Calculated properties

crystal; space group; system; functional; V/N [Å^3/atom]
monoclinic SnGeO; C2/m; -; r2SCAN+rVV10; 19
monoclinic RuN₂O₇; P2/m; spin-unpolarized; r2SCAN+rVV10; 14